First-principles data

Compound  Symmetry  System  Functional  Remark  Result
SnGeSi6  P-42m  neutral tin on the silicon site (next to 1 Ge, 2 Si and 1 Sn), 32 atoms per supercell  DFT-LDA  -  calculated HOMO-LUMO gap 0.072 eV
rutile SnO2  P42/mnm  F substituting for O, under +3% of biaxial strain in the (001) plane, 6.25% F  DFT-LDA  -  calculated HOMO-LUMO gap 0.000 eV
In4AlP3As2  Cm  neutral indium on the arsenic site (site 2 of 2), 30 atoms per supercell  DFT (PBEsol)  doubtful: the moment doesn't fit the electron count, so bands are partly filled on this k-mesh  calculated HOMO-LUMO gap 0.000 eV
La2Ti2O7  Cmc2_1  vanadium on the titanium site (site 2 of 2), 1 in every 8 substituted  HSE06 hybrid DFT  -  calculated HOMO-LUMO gap 3.163 eV; net μ_spin per cell 1 Bohr magnetons; maximum local spin moment 0.711 Bohr magnetons